With r2SCAN+rVV10, we obtain for bis(acetylacetonato)dicarbonylruthenium adsorbed on bare Cu(111) (1.48 nm² cell) (remark: the adsorbed molecule has a nearly broken bond) a molecular ΔE_ads (negative for binding) of -1.90 eV. With rev-vdW-DF2//r2SCAN+rVV10, we obtain for bis(ethylcyclopentadienyl)ruthenium adsorbed on a full inhibitor layer of (tert-butyl)(dimethylamino)dimethylsilane (bound by SiMe2(tBu)(NMe2) → SiC8H20N* + ½ H2; 1.9 per nm²) on clean Ru(0001) (1.57 nm² cell) (remark: not checked against measurements) a molecular ΔE_ads (negative for binding) of -0.75 eV. Calculations on H2 adsorbed on methylated amorphous SiO2 (a model of SiOCH), with 2.8 Si-CH3 and 1.4 OH per nm², carrying the product of O-H* + Mo(MeCp)(CO)2(NO) → O-Mo(CO)2(NO)* + MeCpH (1.45 nm² cell) with r2SCAN+rVV10 (remark: not checked against measurements; one patch of a glass that a learned potential made; the slab may have a lower form) yield a molecular ΔE_ads (negative for binding) of -0.05 eV. With optB88-vdW//r2SCAN+rVV10, we obtain for bis(acetylacetonato)dioxomolybdenum adsorbed on a full inhibitor layer of butanethiol (bound by BuSH → C4H9S* + ½ H2; 5.6 per nm²), less one molecule per cell, on TiN(100) (clean surface) (1.78 nm² cell) (remark: not checked against measurements; its electronic state is in doubt; the reference layer relaxed to a lower form) a molecular ΔE_ads (negative for binding) of -0.86 eV. With optB88-vdW//r2SCAN+rVV10, we obtain for tetrakis(dimethylamido)hafnium adsorbed on bare cubic-phase TaN(100) with a distortion (1.54 nm² cell) (remark: not checked against measurements; a structure isn't fully relaxed; includes a rearrangement of the surface; its electronic state is in doubt; the ideal slab's distortion is peculiar to this cell) a molecular ΔE_ads (negative for binding) of -3.75 eV. Calculations on RuO4 adsorbed on Si(100)-(2×1), with one NH2 and one H on each dimer, and every NH2 on the same side of the row (1.18 nm² cell) with r2SCAN+rVV10 (remark: not checked against measurements; a lower, reacted state exists; an electron probably moves on adsorption) yield a molecular ΔE_ads (negative for binding) of -0.70 eV. With r2SCAN+rVV10, we obtain for HfI4 adsorbed on a full inhibitor layer of acetic acid (bound by AcOH + OH* → C2H3O2* + H2O; 6.7 per nm²), less one molecule per cell, on OH-terminated amorphous HfO2 (6.7 OH nm⁻²) (1.19 nm² cell) (remark: not checked against measurements; includes a rearrangement of the surface; one patch of a glass that a learned potential made) a molecular ΔE_ads (negative for binding) of -1.61 eV. With rev-vdW-DF2//r2SCAN+rVV10, we obtain for MoO2Cl2 adsorbed on a full inhibitor layer of butanethiol (bound by BuSH → C4H9S* + ½ H2; 6.1 per nm²) on clean W(110) (1.48 nm² cell) (remark: not checked against measurements; it binds more strongly between the inhibitors; the adsorbed precursor is ionized, so this holds only at about one per cell) a molecular ΔE_ads (negative for binding) of -0.65 eV. Calculations on tetrakis(dimethylamido)hafnium adsorbed on a full inhibitor layer of (dimethylamino)trimethylsilane (bound by SiMe3(NMe2) + H* → SiC3H9* + C2H7N; 2.5 per nm²), less one molecule per cell, on amorphous Si2N2O with 1.7 NH2, 3.4 OH and 3.4 NH per nm² (1.18 nm² cell) with ωB97M-V//r2SCAN+rVV10 (remark: not checked against measurements; one patch of a glass that a learned potential made; the slab has a lower form) yield a molecular ΔE_ads (negative for binding) of -0.94 eV. With optB88-vdW//r2SCAN+rVV10, we obtain for Mo(CO)6 adsorbed on GaN(0001), with OH on three in four of the top Ga atoms and H2O on the rest (1.05 nm² cell) (remark: not checked against measurements; the polar slab has an unscreened field; the slab has a lower form) a molecular ΔE_ads (negative for binding) of -0.51 eV. With optB88-vdW//r2SCAN+rVV10, we obtain for (1-ethyl-1,4-cyclohexadiene)(ethylbenzene)ruthenium adsorbed on bare C54-TiSi2(001) (1.57 nm² cell) (remark: not checked against measurements; the adsorbed molecule has a nearly broken bond; the slab has a lower form) a molecular ΔE_ads (negative for binding) of -3.40 eV. With rev-vdW-DF2//r2SCAN+rVV10, we obtain for MoO2Cl2 adsorbed on (2×1)-O/Mo(110) with 1/2 ML of O at 3-fold sites (1.12 nm² cell) (remark: not checked against measurements; a bond of the adsorbed molecule is much longer than in the gas) a molecular ΔE_ads (negative for binding) of -2.13 eV.